First-principles data

Formula; Space group; System; Theory; Remark; Result
W3CoB3; Cmcm; (001) surface, ending in half a plane of Co over WB; r2SCAN; -; surface energy σ 3.88 J/m^2
CdZn4Te4S; Imm2; hydrogen interstitial (H_i), at the chemical potential limit most favorable to the defect; r2SCAN+rVV10 with HSE06 band edges; -; formation energy with the Fermi level at midgap 2.04 eV
Ga2GeTe; I-42d; tellurium self-interstitial (Te_i), at the chemical potential limit most favorable to the defect; r2SCAN+rVV10 with HSE06 band edges; further charges may be stable; formation energy with the Fermi level at midgap 3.17 eV
cubic Sc2O3; Ia-3; hydrogen at the oxygen position (H_O), at the chemical potential limit most favorable to the defect; r2SCAN with HSE06 band edges; -; formation energy with the Fermi level at midgap -1.10 eV
GaAl2N3; Cc; nitrogen antisite on the gallium site (N_Ga); DD-RSH-CAM; -; "(+1/+2) level relative to the valence band maximum 1.68 eV; (+1/+2) level's depth below the conduction band minimum 3.67 eV; (0/+1) level relative to the valence band maximum 2.67 eV; (0/+1) level's depth below the conduction band minimum 2.67 eV; (−1/0) level relative to the valence band maximum 3.02 eV; (−1/0) level's depth below the conduction band minimum 2.32 eV"
Sr2PtCu; R3m; -; r2SCAN+rVV10; -; calculated single-layer band gap 0.00 eV
Ba2ZnN2; I4/mmm; vacancy on the barium sublattice (V_Ba), at the chemical potential limit most favorable to the defect; r2SCAN with HSE06 band edges; further charges may be stable; "defect formation energy of the +2 charge state for EF at the valence band edge 2.27 eV; defect formation energy of the +1 charge state for EF at the valence band edge 3.34 eV; defect formation energy of the 0 charge state for EF at the valence band edge 3.98 eV; defect formation energy of the -2 charge state for EF at the valence band edge 4.81 eV"
double perovskite Ba2MgWO6; -; lanthanum at the barium position (La_Ba); r2SCAN with HSE06 band edges; further charges may be stable; "(0/+1) level relative to the valence band maximum 3.62 eV; (0/+1) level's depth below the conduction band minimum 0.70 eV"